DFT results

Mg4NbSbAs6 in #8 by r²SCAN (remark: doubtful: the cell and its end members may not have kept one structure) => energy of mixing from Mg2SbAs3 and Mg2NbAs3 in the Cmc21 structure 23.93 meV/atom